[DFT-r2SCAN] BaGa (#166), uniaxial strain ε = -3% along [11-20]: strain energy = 5.533 meV/atom, longitudinal stress in uniaxial tension (+) or compression (−) = -1.591 GPa
[optB86b-vdW] Ba4PC (P2/m) (remark: doubtful: it includes the strain energy of another functional's geometry): formation energy from the elements = -0.18 eV per atom
[r2SCAN+rVV10+SOC] ordered Mg0.4Cd0.4Hg0.2Te (#160), pressure: 3 GPa: atomic volume = 32.0 Å³ per atom
[rMS-RPBEl] BaTiAs2O8 (#147): calculated electronic band gap = 3.12 eV
[DFT-PBEsol] Ca5VO6 (#12), uniaxial strain ε = -2% along [010] (remark: not the ground state): lowest q = 0 optical phonon frequency ν_opt (minus sign if imaginary) = 181.2 cm^-1
[RS-DDH] cadmium telluride (CdTe): calculated electronic band gap = 1.30 eV; vs experiment: band gap 1.45 eV (bulk)
[DFT-PBEsol] tungsten triselenide (WSe3) (#221), +0.8% biaxial strain parallel to (001) (remark: doubtful): lowest q = 0 optical phonon frequency ν_opt (minus sign if imaginary) = -63.31 cm^-1
[DFT-PBEsol] PbCdSTe (#160): formation energy from the elements = -0.36 eV per atom
[MS-PBEl] ordered Ta0.5Nb0.5SiC2 (#156): formation energy from the elements = 0.05 eV per atom
[DFT-r2SCAN] CaZnPH (#166): lowest q = 0 optical phonon frequency ν_opt (minus sign if imaginary) = 94.37 cm^-1
[DFT-r2SCAN] barium arsenide (Ba3As2) (#164): calculated density = 4.882 g/cm^3, average nearest-neighbour interatomic distance = 3.339 angstrom, length of lattice vector a = 5.581 angstrom, length of lattice vector c = 7.085 angstrom, As-site bond length averaged over the 8 nearest neighbours = 3.454 angstrom; vs experiment: Ba3As2 (phase not stated): density 4.1 g/cm³ (288 K)
[DFT-PBEsol] Pb3SnSe4 (#123): atomic volume = 27.9 Å³ per atom
[DFT-PBEsol] ordered Ba0.25Sr0.75O (#65): atomic volume = 17.9 Å³ per atom
[DFT-PBEsol] In6AsPS4 (#12): bulk elastic modulus = 72 GPa
[B3PW91] orthorhombic antimony selenide (#62), uniaxial strain ε = +2% along [001]: calculated smallest valence-to-conduction band gap at the same k-point = 2.061 eV; vs experiment: unstrained Sb2Se3 (orthorhombic, Pnma): smallest direct gap 1.17 eV (298 K)
[rVV10] germanium monosulfide (GeS) (#11): calculated density = 3.508 g/cm^3, average nearest-neighbour interatomic distance = 2.285 angstrom, Ge–neighbour distance averaged over the 4 closest atoms = 2.421 angstrom; vs experiment: GeS (amorphous): density 3.31 g/cm³ (red-brown form, specific gravity)